HSE12s predicts that the tetragonal YPdAs2(100) surface (space group P4/nmm, #129) (d_slab = 12.0 Å) has a computed band gap of 0.00 eV.
N12 gives the tetragonal Mg2LaPt2(100) surface (space group I4/mmm, #139) (d_slab = 10.2 Å) a computed band gap of 0.00 eV.
hybrid DFT (HSE06) predicts that the (11-20) surface of BaSrPtZn (space group R3m) (8.9 Å film) has a computed band gap of 0.00 eV.
DFT-PBEsol predicts that the orthorhombic Ag2GeS2Se(110) surface (space group Cmc2_1, #36) (d_slab = 18.0 Å) has a computed band gap of 0.71 eV.
hybrid DFT (HSE06) gives the (111) surface of MgGa3 (space group Pm-3m) (7.2 Å film) a computed band gap of 0.00 eV.
DFT (LDA) predicts that a film with its surfaces parallel to the (10-11) planes of aluminum diboride (≈10 Å thick, Al → Mn substitution at the outermost Al sites) has a computed band gap of 0.00 eV.
hybrid DFT (HSE06) predicts that the (100) surface of Ba2MgB2S6 (space group C2/m) (9.9 Å film) has a computed band gap of 2.75 eV.
DFT (r2SCAN) gives the tetragonal LaTiPt2Zn(100) surface (space group I-4m2, #119) (d_slab = 6.0 Å) a computed band gap of 0.00 eV.
hybrid DFT (HSE06) predicts that trigonal Cd3S2Te (space group P3m1, #156) has a computed band gap of 0.75 eV.
HSE12 predicts that the monoclinic MgSnZn2O4(010) surface (space group Cm, #8) (d_slab = 5.0 Å) has a computed band gap of 3.27 eV.
LAK predicts that FrRbK2BrCl3 (space group Pm) has a computed band gap of 4.87 eV.
HSEsol gives a film with its surfaces parallel to the (110) planes of ScCuSe2 (approximately 11 Å thick, indexed in the ordered unit cell, with S on the outermost Se sites) a computed band gap of 1.82 eV.
DFT-PBEsol predicts that a (010) film of Ca2AlSi (about 11 Å thick (on the ordered crystal's own axes), with Zr for the outermost Ca) has a computed band gap of 0.00 eV.
HISS predicts that the rhombohedral InAl4As4Sb(11-20) surface (space group R3m, #160) (d_slab = 6.2 Å) has a computed band gap of 1.01 eV.
hybrid DFT (HSE06) gives a (11-20) film of Ru2Co2NiAl5 (about 8 Å thick (on the ordered crystal's own axes)) a computed band gap of 0.00 eV.
MS0 gives trigonal KTlAu2Te2 (space group P-3m1, #164) a computed band gap of 0.00 eV.
hybrid DFT (HSE06) gives NaH3ZnO3 (space group P42bc) a computed band gap of 5.16 eV.
hybrid DFT (HSE06) predicts that the tetragonal La2Ni2Ag(101) surface (space group P4/mbm, #127) (d_slab = 6.8 Å) has a computed band gap of 0.00 eV.
r2SCAN+SOC predicts that the hexagonal Ag3Al(11-20) surface (space group P-6m2, #187) (d_slab = 8.7 Å) has a computed band gap of 0.00 eV.
hybrid DFT (HSE06) gives a free-standing 2D crystal of trigonal CoTeS (space group P3m1, #156) (1 ML) a computed band gap of 0.00 eV.
DFT (r2SCAN) predicts that the orthorhombic Rb2TlBr3(001) surface (space group Immm, #71) (d_slab = 14.3 Å) has a computed band gap of 4.04 eV.
hybrid DFT (HSE06) gives the orthorhombic ZnSn4(001) surface (space group Ccce, #68) (d_slab = 9.8 Å) a computed band gap of 0.00 eV.
hybrid DFT (HSE06) predicts that the tetragonal MnGaSi(101) surface (space group I4/mmm, #139) (d_slab = 8.7 Å) has a computed band gap of 0.00 eV.
r2SCAN+rVV10 predicts that the orthorhombic calcium zirconate(001) surface (space group Pnma, #62) (d_slab = 11.1 Å) has a computed band gap of 4.40 eV.
DFT (r2SCAN) predicts that the (001) surface of Pd5Ag2 (space group C2/c) (10.7 Å film) has a computed band gap of 0.00 eV.
hybrid DFT (HSE06) gives a (10-10) film of KCoCl3 (about 12 Å thick (on the ordered crystal's own axes), with Cs for the outermost K) (remark: doubtful) a computed band gap of 3.69 eV.
hybrid DFT (HSE06) predicts that the orthorhombic NbRhNi(100) surface (space group Amm2, #38) (d_slab = 17.3 Å) has a computed band gap of 0.00 eV.
hybrid DFT (HSE06) predicts that a film with its surfaces parallel to the (001) planes of Au3Ag6In2 (approximately 10 Å thick, indexed in the ordered unit cell, with Cu on the outermost Ag sites) has a computed band gap of 0.00 eV.
hybrid DFT (HSE06) gives trigonal Rb2NaMnH6 (space group P-3m1, #164) a computed band gap of 2.52 eV.
SCAN0 gives monoclinic Rb4Cu3AuO8 (space group Cm, #8) a computed band gap of 3.62 eV.
HSE06+D3(BJ) gives a free-standing 2D crystal of orthorhombic silver tricyanomethanide (space group Ima2, #46) (2 ML) a computed band gap of 4.44 eV.
hybrid DFT (HSE06) predicts that CsScMnBr6 (space group P312) has a computed band gap of 4.07 eV.